DFT results

In experiments on Bi (phase not stated), the mean surface energy is 0.55 J/m² (523 K, approximate value). At the DFT-LDA level, rhombohedral bismuth(11-20) [No. 166] (4.6 Å film) shows an E<sub>surf</sub> of 0.41 J/m². According to HSE03, an In<sub>Si</sub> center in TiSiC<sub>2</sub> [No. 160] (1 in 7) (remark: doubtful) has a net spin magnetic moment per cell of 1 μB. According to DFT (PBEsol), a B<sub>Si</sub> center in Ni<sub>2</sub>SiO<sub>4</sub> (nickel orthosilicate) [No. 227] (1 in 4) (remark: doubtful) has a substitution energy of 2.67 eV. According to DFT (PBE), VTiTa<sub>2</sub>Se<sub>8</sub> [No. 12] has a net magnetization of 0.18 μ_B/atom.